* otherwise H-passivated (110) surface of Si, band of the Ge-H stretch of GeH bonded to two Ge and two Si (one mode per cell) at the reacting site after the step GeH3* → GeH* + H2(g) (at two bonded surface atoms (Ge-GeH3 and Ge-H)), 1.3 nm² cell: rev-vdW-DF2 (remark: not checked against measurements; the product may have lower forms) surface-normal component of the infrared intensity per cell 5.2 km/mol
* (0001)-oriented α-Al2O3 with a hydroxylated surface (15.3 bridging OH sites/nm²), band of the bend of CH bonded to two C (mixed with the C-C stretch of CH bonded to two C; the highest in wavenumber of 7 such; one mode per cell) at the reacting site after the step O-H* + Hf(MeCp)2Me(OMe) → O-Hf(MeCp)2(OMe)* + CH4, 1.4 nm² cell: DFT-PBEsol (remark: not checked against measurements; the product may have lower forms; rough, from few k-points) IR band intensity per simulation cell (sum over both field directions parallel to the surface) 9.4 km/mol
* bare Ru(0001), band of the S-C stretch of CH2 bonded to C and S (mixed with the skeletal bend at Ru bonded to 9 Ru and S; one mode per cell) at the reacting site after the step EtSH → SEt* + H* (EtSH dissociates at a bond to H), 1.0 nm² cell: rev-vdW-DF2 (remark: not checked against measurements; the product may have lower forms) surface-normal component of the infrared intensity per cell 0.5 km/mol
* hydroxylated (-111)-oriented monoclinic HfO2 surface with 2.3 × 10¹⁴ terminal and 2.3 × 10¹⁴ bridging OH per cm², band of the Mo-C stretch of C bonded to Mo and O (one mode per cell) at the reacting site after the step Mo(CO)6 → Mo(CO)5* + CO, 1.3 nm² cell: rev-vdW-DF2 (remark: not checked against measurements; the product may have lower forms) surface-normal component of the infrared intensity per cell 6.7 km/mol
* low-cristobalite SiO2(101) (single-silanol coverage: 4.9 nm⁻²), band of the antisymmetric deformation of CH3 bonded to O (6 modes per cell) at the reacting site after the step O-H* + Hf(OMe)4 → O-Hf(OMe)3* + MeOH, 1.6 nm² cell: DFT-PBEsol (remark: not checked against measurements; the product may have lower forms; rough, from few k-points) IR band intensity per simulation cell (sum over both field directions parallel to the surface) 32 km/mol
* hydroxylated (-111)-oriented monoclinic ZrO2 surface with 2.3 × 10¹⁴ terminal OH, 2.3 × 10¹⁴ bridging OH and 2.3 × 10¹⁴ H2O per cm², band of the scissor of OH2 bonded to Zr (3 modes per cell), 1.3 nm² cell: DFT-PBEsol (remark: not checked against measurements; rough, from few k-points) IR band intensity per simulation cell (sum over both field directions parallel to the surface) 230 km/mol
* H-passivated Ge(100)-2×1 surface made up of H–Ge–Ge–H dimers, band of the skeletal bend at N bonded to two C and Hf (mixed with the skeletal bend at Hf bonded to Ge and three N; the 2nd highest in wavenumber of 3 such; one mode per cell) at the reacting site after the step Ge-H* + Hf(NEtMe)4 → Ge-Hf(NEtMe)3* + HNEtMe, 1.3 nm² cell: DFT-PBEsol (remark: not checked against measurements; the product may have lower forms) surface-normal component of the infrared intensity per cell 0.9 km/mol
* Si3N4(0001) (β phase, clean surface), band of the rock of CH2 bonded to C and N (mixed with the rock of CH3 bonded to C; 3 modes per cell) at the reacting site after the step Hf(NEtMe)4 → Hf(NEtMe)3* + NEtMe*, 1.5 nm² cell: r2SCAN+rVV10 (remark: not checked against measurements; the product may have lower forms) surface-normal component of the infrared intensity per cell 3.2 km/mol
* AlN(10-10) fully covered with Al–NH2 and N–H groups (one adsorbate per top-layer Al or N), band of the scissor of NH2 bonded to Al (4 modes per cell) at the reacting site after the step N-H* + HfCl4 → N-HfCl3* + HCl, 0.9 nm² cell: DFT-PBEsol (remark: not checked against measurements; the product may have lower forms) surface-normal component of the infrared intensity per cell 31 km/mol